Simulation summary

DD-PBE0 on HSE06 geometries predicts that Sn on Si's site next to interstitial C in diamond cubic Si (Fd-3m) (charge +1, spin 1/2, about Cs symmetry, nucleus: Si with 4 Si at 2.31 to 2.36 Å, 3.39 Å from the atom with the most spin, mean of 2 alike) (remark: sensitive to the k-mesh; rough, as it's sensitive to the k-mesh; the isotropic part lacks core polarization) has an isotropic ²⁹Si hyperfine coupling a of -37.3 MHz and an axial ²⁹Si hyperfine coupling b (A∥ = a + 2b) of -4.82 MHz.